Simulation summary

Compound; Space group; Functional; Remark; Magnetization M [μB/atom]
HfPt5P; P4/mmm; r2SCAN; -; 0.00
CaGeTe2; R-3m; HSE06; -; 0.00
ThOTe; P4/nmm; HSE06; -; 0.00
BaGa2As2; P21/c; HSE06; -; 0.00
SbSeS5; P1; r2SCAN+rVV10; -; 0.00
YRh5; P6/mmm; r2SCAN; -; 0.00
DyICl2; Cmcm; optB88-vdW; 4f moments left out; 0.00
ScCoRu; Cmcm; r2SCAN; -; 0.50
Y2AlGe3; Pnma; PBEsol; -; 0.00
Sc2WC2; C2/m; r2SCAN; -; 0.00
Pd6AlSe2; I-4m2; r2SCAN; -; 0.00
In2TeS2; I4_1md; r2SCAN+rVV10; -; 0.00
Zn2GeS4; I-42m; r2SCAN+rVV10; -; 0.00
Pd13Te2; P-1; r2SCAN; -; 0.00
FeSi4P4; P1; r2SCAN; -; 0.00
ordered ZnSiSb0.5As1.5; C2; r2SCAN; -; 0.00